With DFT (PBE), we obtain for the neutral Ba vacancy (VBa) in Ba2AlTaO6 (barium aluminum tantalate) [Fm-3m] (40 atoms per supercell, pure elements as reference) (remark: doubtful: it includes the strain energy of another functional's geometry) a formation energy of 7.87 eV. With PET-OMat-S (machine-learned potential), we obtain for Cl replacing S (ClS) (site 1 of 5) in Sn3S5Se [P3m1] (1-in-20 replacement) (remark: doubtful: it includes the strain energy of another functional's geometry) a substitution energy of -0.58 eV. With PBE+D3(BJ), we obtain for a nanosheet of SnGeSe4 [P2/m] (layer count 1) a cleavage energy of 0.38 J/m². With rev-vdW-DF2, we obtain for N replacing O (NO) in romarchite (stannous oxide) (x_N = 25%) a density of states within about 0.4 eV of the Fermi level of 0.212 states/eV per atom. Calculations on a (11-20) slab of MgHgSe2 [R3m] (6.4 Å thin film) with SevenNet-0 (machine-learned potential) yield a surface energy of 0.32 J/m². With DFT (PBE), we obtain for Se replacing As (SeAs) (site 2 of 2) in Al3NPAs [P3m1] (1-in-8 replacement) a lattice constant a of 3.748 Å, a lattice constant c of 17.78 Å, a mean distance from the doped site to its 4 nearest neighbours of 2.525 Å and a change in volume per atom of 0.479 %. With DFT (PBE), we obtain for Cs4NaLi3Si2O8 [P1] an energy of mixing from Cs2Li2SiO4 and Cs2Na2SiO4 in the P-1 structure of 14.24 meV/atom. With r2SCAN meta-GGA, we obtain for Fe3Si [Fm-3m] a magnetic moment of 1.63 μB per atom. Experimentally, Fe3Si (Fm-3m) has a saturation moment per atom of 1.2 μB (DO3, extrapolated to 0 K).